First-principles data

Calculations on La5NiGa2 (Pbam) with DFT-r2SCAN yield a free-carrier plasma energy without interband screening of 1.89 eV, a minimum unscreened ħω_p over polarizations of 1.57 eV, a lowest plasmon frequency of 11.85 eV, a localised surface plasmon Q factor (−ε_1/ε_2) for 633 nm light of 0.21, a solar-weighted absorptance of an optically thick sample of 39 % and a fraction of daylight transmitted by a 10-nm-thick film of 23 %.

With DFT-r2SCAN, we obtain for tetragonal intermetallic La2Rh4CuSn3 (P-4m2, tetragonal) a free-carrier plasma energy without interband screening of 3.41 eV, a minimum unscreened ħω_p over polarizations of 2.47 eV, a lowest plasmon frequency of 13.31 eV, a localised surface plasmon Q factor (−ε_1/ε_2) for 633 nm light of 0.17, a solar-weighted absorptance of an optically thick sample of 42 % and a fraction of daylight transmitted by a 10-nm-thick film of 28 %.

Calculations on Ti6VTe2 (P-62m) with DFT-r2SCAN yield a free-carrier plasma energy without interband screening of 1.67 eV, a minimum unscreened ħω_p over polarizations of 1.35 eV, a lowest plasmon frequency of 18.13 eV, a solar-weighted absorptance of an optically thick sample of 43 %, a fraction of daylight transmitted by a 10-nm-thick film of 23 % and a spectral width of the indefinite-permittivity range of 0.00 eV.

Calculations on cubic YbPdSb (ytterbium palladium antimonide) (F-43m, cubic) with DFT-r2SCAN yield a free-carrier plasma energy without interband screening of 3.49 eV, a lowest plasmon frequency of 13.84 eV, a solar-weighted absorptance of an optically thick sample of 61 %, a fraction of daylight transmitted by a 10-nm-thick film of 51 % and an average interband ε₂ between 800 and 2500 nm of 5.9.

With DFT-r2SCAN, we obtain for hexagonal intermetallic Hf3Zr2Pt3 (P63/mcm, hexagonal) a free-carrier plasma energy without interband screening of 2.58 eV, a minimum unscreened ħω_p over polarizations of 1.61 eV, a lowest plasmon frequency of 14.78 eV, a solar-weighted absorptance of an optically thick sample of 45 %, a fraction of daylight transmitted by a 10-nm-thick film of 23 % and a spectral width of the indefinite-permittivity range of 0.00 eV.

Calculations on tetragonal intermetallic Cu4AgAu5 (P4/mmm, tetragonal) with DFT-r2SCAN yield a free-carrier plasma energy without interband screening of 8.46 eV, a minimum unscreened ħω_p over polarizations of 7.75 eV, a localised surface plasmon Q factor (−ε_1/ε_2) for 633 nm light of 1.6, a solar-weighted absorptance of an optically thick sample of 21 %, a fraction of daylight transmitted by a 10-nm-thick film of 44 % and a spectral width of the indefinite-permittivity range of 0.00 eV.

With DFT-r2SCAN, we obtain for orthorhombic Y2Ir3Pd2B4 (yttrium iridium palladium boride) (Fmmm, orthorhombic) a free-carrier plasma energy without interband screening of 3.10 eV, a minimum unscreened ħω_p over polarizations of 2.89 eV, a lowest plasmon frequency of 17.61 eV, a solar-weighted absorptance of an optically thick sample of 50 %, a fraction of daylight transmitted by a 10-nm-thick film of 33 % and a spectral width of the indefinite-permittivity range of 0.00 eV.

With DFT-r2SCAN, we obtain for orthorhombic intermetallic Pd3CuAg2 (Cmmm, orthorhombic) a free-carrier plasma energy without interband screening of 6.52 eV, a minimum unscreened ħω_p over polarizations of 6.20 eV, a localised surface plasmon Q factor (−ε_1/ε_2) for 633 nm light of 0.55, a solar-weighted absorptance of an optically thick sample of 34 %, a fraction of daylight transmitted by a 10-nm-thick film of 32 % and a spectral width of the indefinite-permittivity range of 0.00 eV.

With DFT-r2SCAN, we obtain for tetragonal MgPd7Sb2 (magnesium palladium antimonide) (I4/mmm, tetragonal) a free-carrier plasma energy without interband screening of 4.90 eV, a minimum unscreened ħω_p over polarizations of 4.63 eV, a localised surface plasmon Q factor (−ε_1/ε_2) for 633 nm light of 0.44, a solar-weighted absorptance of an optically thick sample of 36 %, a fraction of daylight transmitted by a 10-nm-thick film of 26 % and a spectral width of the indefinite-permittivity range of 0.00 eV.

With DFT-r2SCAN, we obtain for tetragonal intermetallic Fe3Ni (P4/mmm, tetragonal) a free-carrier plasma energy without interband screening of 6.44 eV, a minimum unscreened ħω_p over polarizations of 6.27 eV, a lowest plasmon frequency of 8.77 eV, a localised surface plasmon Q factor (−ε_1/ε_2) for 633 nm light of 0.23, a solar-weighted absorptance of an optically thick sample of 34 % and a fraction of daylight transmitted by a 10-nm-thick film of 24 %.

Calculations on cubic intermetallic V6CoAl (Pm-3, cubic) with DFT-r2SCAN yield a free-carrier plasma energy without interband screening of 3.02 eV, a lowest plasmon frequency of 19.30 eV, a localised surface plasmon Q factor (−ε_1/ε_2) for 633 nm light of 0.29, a solar-weighted absorptance of an optically thick sample of 32 %, a fraction of daylight transmitted by a 10-nm-thick film of 14 % and an average interband ε₂ between 800 and 2500 nm of 66.

With DFT-r2SCAN, we obtain for hexagonal intermetallic ReBe2 (P63/mmc, hexagonal) a free-carrier plasma energy without interband screening of 5.76 eV, a minimum unscreened ħω_p over polarizations of 5.32 eV, a lowest plasmon frequency of 9.05 eV, a localised surface plasmon Q factor (−ε_1/ε_2) for 633 nm light of 0.17, a solar-weighted absorptance of an optically thick sample of 37 % and a fraction of daylight transmitted by a 10-nm-thick film of 19 %.

Calculations on Y2IrPtSi4 (Amm2) with DFT-r2SCAN yield a free-carrier plasma energy without interband screening of 4.98 eV, a minimum unscreened ħω_p over polarizations of 2.97 eV, a lowest plasmon frequency of 17.93 eV, a localised surface plasmon Q factor (−ε_1/ε_2) for 633 nm light of 0.07, a solar-weighted absorptance of an optically thick sample of 42 % and a fraction of daylight transmitted by a 10-nm-thick film of 32 %.

With DFT-r2SCAN, we obtain for rhombohedral Y8CAs4S3 (R-3m, rhombohedral) a free-carrier plasma energy without interband screening of 3.68 eV, a lowest plasmon frequency of 1.12 eV, a spectral width of the transmission window above the plasmon of 0.00 eV, a solar-weighted absorptance of an optically thick sample of 65 %, a fraction of daylight transmitted by a 10-nm-thick film of 52 % and a spectral width of the indefinite-permittivity range of 0.00 eV.

With DFT-r2SCAN, we obtain for trigonal intermetallic TiTa4Nb (P-3m1, trigonal) a free-carrier plasma energy without interband screening of 5.92 eV, a minimum unscreened ħω_p over polarizations of 5.82 eV, a lowest plasmon frequency of 13.88 eV, a localised surface plasmon Q factor (−ε_1/ε_2) for 633 nm light of 0.67, a solar-weighted absorptance of an optically thick sample of 32 % and a fraction of daylight transmitted by a 10-nm-thick film of 42 %.

Calculations on tetragonal intermetallic Ca2In9Sn (P4/mmm, tetragonal) with DFT-r2SCAN yield a free-carrier plasma energy without interband screening of 5.72 eV, a minimum unscreened ħω_p over polarizations of 5.00 eV, a lowest plasmon frequency of 11.46 eV, a localised surface plasmon Q factor (−ε_1/ε_2) for 633 nm light of 2.0, a solar-weighted absorptance of an optically thick sample of 15 % and a fraction of daylight transmitted by a 10-nm-thick film of 18 %.

Calculations on orthorhombic ordered Hf0.5Zr0.5Si (Amm2, orthorhombic) with DFT-r2SCAN yield a free-carrier plasma energy without interband screening of 3.74 eV, a minimum unscreened ħω_p over polarizations of 3.49 eV, a lowest plasmon frequency of 18.76 eV, a solar-weighted absorptance of an optically thick sample of 45 %, a fraction of daylight transmitted by a 10-nm-thick film of 28 % and a spectral width of the indefinite-permittivity range of 0.00 eV.

Calculations on trigonal intermetallic SrZrPt2Zn2 (P-3m1, trigonal) with DFT-r2SCAN yield a free-carrier plasma energy without interband screening of 4.58 eV, a minimum unscreened ħω_p over polarizations of 2.43 eV, a lowest plasmon frequency of 12.28 eV, a localised surface plasmon Q factor (−ε_1/ε_2) for 633 nm light of 0.06, a solar-weighted absorptance of an optically thick sample of 38 % and a fraction of daylight transmitted by a 10-nm-thick film of 34 %.

With r2SCAN+rVV10, we obtain for orthorhombic Y4SnTe2S (Imma, orthorhombic) a free-carrier plasma energy without interband screening of 3.23 eV, a minimum unscreened ħω_p over polarizations of 2.93 eV, a lowest plasmon frequency of 15.73 eV, a solar-weighted absorptance of an optically thick sample of 59 %, a fraction of daylight transmitted by a 10-nm-thick film of 46 % and a spectral width of the indefinite-permittivity range of 0.00 eV.

With DFT-r2SCAN, we obtain for trigonal K3Zn2F9 (potassium zinc fluoride) (P-3m1, trigonal) a free-carrier plasma energy without interband screening of 1.01 eV, a minimum unscreened ħω_p over polarizations of 0.44 eV, a lowest plasmon frequency of 1.31 eV, a spectral width of the transmission window above the plasmon of 0.00 eV, a solar-weighted absorptance of an optically thick sample of 79 % and a fraction of daylight transmitted by a 10-nm-thick film of 94 %.

With DFT-r2SCAN, we obtain for hexagonal Y4InN2S (P-6m2, hexagonal) a free-carrier plasma energy without interband screening of 3.46 eV, a minimum unscreened ħω_p over polarizations of 1.36 eV, a lowest plasmon frequency of 13.08 eV, a solar-weighted absorptance of an optically thick sample of 54 %, a fraction of daylight transmitted by a 10-nm-thick film of 40 % and a spectral width of the indefinite-permittivity range of 0.00 eV.

With r2SCAN+rVV10, we obtain for MgGaBi (Pnma) a free-carrier plasma energy without interband screening of 2.72 eV, a minimum unscreened ħω_p over polarizations of 2.30 eV, a lowest plasmon frequency of 12.98 eV, a localised surface plasmon Q factor (−ε_1/ε_2) for 633 nm light of 0.30, a solar-weighted absorptance of an optically thick sample of 35 % and a fraction of daylight transmitted by a 10-nm-thick film of 15 %.

Calculations on cubic intermetallic MgHfIr2 (Fm-3m, cubic) with DFT-r2SCAN yield a free-carrier plasma energy without interband screening of 1.64 eV, a lowest plasmon frequency of 16.48 eV, a localised surface plasmon Q factor (−ε_1/ε_2) for 633 nm light of 0.73, a solar-weighted absorptance of an optically thick sample of 39 %, a fraction of daylight transmitted by a 10-nm-thick film of 40 % and an average interband ε₂ between 800 and 2500 nm of 63.

With DFT-r2SCAN, we obtain for rhombohedral intermetallic Ba2Pt5Au12 (R-3m, rhombohedral) a free-carrier plasma energy without interband screening of 3.50 eV, a minimum unscreened ħω_p over polarizations of 3.26 eV, a localised surface plasmon Q factor (−ε_1/ε_2) for 633 nm light of 0.11, a solar-weighted absorptance of an optically thick sample of 43 %, a fraction of daylight transmitted by a 10-nm-thick film of 28 % and a spectral width of the indefinite-permittivity range of 0.00 eV.